[r²SCAN+rVV10] Ge(100)-(2×1) with the dangling bond of every dimer atom saturated by one H, surface Ge atom (bonded to H and 2 Ge, and to C of the adsorbate; 0.1 Å above the adsorbate-free surface's top heavy atom) beside reacted GaMe3 (split into C2H6Ga (on Ge) and CH3 (on Ge)), adsorption density 0.78 nm⁻² (remark: other products may be lower): Ge–H bond length = 1.54 angstrom, Ge–Ge bond length = 2.44 angstrom, Ge(surface)-C(adsorbate) bond distance = 1.98 angstrom